Calculated properties

DFT-HSE06 run on Li18CaMg2Hf6Zr6N24 [C2/m] finished: calculated band-gap energy = 2.53 eV
DFT-r2SCAN run on B20 PtAl [P213] finished: bulk modulus B_0 = 204 GPa
DFT-r2SCAN run on Zr2AuN [P63/mmc] finished: crystal density = 9.91 g/cm3, decomposition energy (negative if stable) = 124 meV per atom, cohesive energy of the solid = 6.10 eV per atom, total DOS at the Fermi energy = 0.37 per eV per atom
DFT-r2SCAN run on Os2FeSb [Fm-3m], elements: metals finished: lowest formation energy of an A_B + B_A antisite defect pair = 0.28 eV
DFT-r2SCAN run on TiTaGe4 [F222] finished: V/N = 16.0 Å^3/atom
DFT-r2SCAN run on K2Hf6N3S6 [P-31m] finished: V/N = 18.7 Å^3/atom
DFT-r2SCAN run on Sr3HfTiGeO9 [P3m1] finished: bulk modulus B_0 = 184 GPa
DFT-r2SCAN run on aluminum diboride [P6/mmm] finished: V/N = 8.4 Å^3/atom
DFT-r2SCAN run on Zr7Ta2N9 [Fm-3m] finished: bulk modulus B_0 = 281 GPa
DFT-r2SCAN run on PbZnO2 [P-3m1] finished: area-averaged γ of the equilibrium crystal shape (ECS) = 0.30 J/m², relative area of the most exposed facet family in the Wulff construction = 66 %, flatness of the Wulff polyhedron = 1, elongation ratio of the Wulff shape = 1.27, particle sphericity from the Wulff construction = 0.86, E_f of a 5 nm nanoparticle = -1.332 eV per atom
r²SCAN+rVV10 run on NaSr3Th2Cu5Si5 [R3m] finished: E_form = -0.46 eV per atom
DFT-r2SCAN run on YRh3O6 [C2/m] finished: V/N = 12.4 Å^3/atom